Computed values

Formula	Space group	Functional	Volume [Å³ per atom]
GaRuO4	I41md	r2SCAN+rVV10	10.2